When an O atom (bonded to C, and to Ti of the surface; one of 2 alike) of intact adsorbed CO2 on clean TiN(100) surface (0.86 nm⁻² coverage) is calculated with r²SCAN on r²SCAN+rVV10 geometries, the ground-state q_Bader(O) is -1.23 e, the final-state Bader charge of O, including the core-hole charge is -0.75 e and the adsorbate's uptake of Bader electrons in response to core ionisation (overstates the charge transfer) is 0.70.
We ran HSE06 on r²SCAN geometries on an O vacancy (charge +1; the missing O was bonded to 4 In; nearest metals In at 2.2 Å, In at 2.3 Å, In at 2.5 Å, In at 2.7 Å and Ga at 3.3 Å) in a-InGaZnO (In:Ga:Zn = 4:1:1) (remark: not checked against measurements; a learned potential made the glass; it may ionize in a larger cell; this form is never the stable one in HSE06) and found that its overall ESR hyperfine broadening from In, Ga and H nuclei (standard deviation σ) is 210.7 mT, its rms EPR linewidth ΔB_rms (whole pattern, In, Ga and H hyperfine structure, top-contributing nucleus left out) is 150.1 mT and its spin-density participation ratio normalised to a cell of about 170 atoms is 0.078.
We ran r²SCAN-D4//PBE0-D3(BJ) on the gas-phase reaction InCl2(OMe) → InHCl2 + HCHO (remark: not checked against measurements) and found that its heat of reaction at 298 K (ΔH, negative if exothermic) is 100.8 kJ/mol.
When an O atom (bonded to 2 Si at 1.61 to 1.62 Å with an angle of 165°; 2.9 Å from the defect's centre; 2.5 Å into the amorphous SiO2 from the interface at the Si face (0001) of 4H-SiC) at a Si dangling bond (backed by three C) with added F (charge 0; 0.1 Å into the 4H-SiC from the interface at the Si face (0001) of 4H-SiC) in a stack of 4H-SiC/SiO2 heterostructure formed on the polar faces is calculated with r²SCAN ΔSCF on HSE06 geometries (remark: atoms' shifts narrowly missed their lab check; one small model of the interface), the ΔEB(O 1s) referenced to the average line position inside the a-SiO2 layer without the defect is -0.31 eV.